Calculated properties

| crystal | space group | system | functional | remark | result |
|---|---|---|---|---|---|
| PtCoLa2Ge4 | Amm2 | (010) face, 6.4 Å slab | hybrid DFT (HSE06) | - | density of states N(E) averaged over approximately EF ± 0.2 eV 0.781 states/eV per atom |
| PtPd2Ge2 | Cmc21 | - | DFT (PBEsol) | - | volume 15.5 Å³/atom |
| Au2V4CN | P-3m1 | (10-10) face, 10.1 Å slab | DFT (r2SCAN) | - | workfunction 3.69 eV |
| SnTiScN | P63mc | neutral missing N atom, 32-atom supercell, elemental reference states | hybrid DFT (HSE06) | doubtful: it includes the strain energy of another functional's geometry | defect formation enthalpy ΔHf 4.45 eV |